HSE06 run on wurtzite GaN (P63mc), Al on Ga's site next to interstitial F, charge 0, spin 1/2, about Cs symmetry, nucleus: Ga with 4 N at 1.96 to 1.97 Å, 2.56 Å from the atom with the most spin (remark: this charge is never the stable one) finished: quadrupole coupling eQVzz/h of ⁶⁹Ga = 4.17 MHz, field-gradient asymmetry η = 0.72, net spin on the atom (in its Voronoi cell) = 0.000 electrons, net s spin on the atom (in its PAW sphere) = -0.003 electrons, net p spin on the atom (in its PAW sphere) = -0.006 electrons, net d spin on the atom (in its PAW sphere) = 0.005 electrons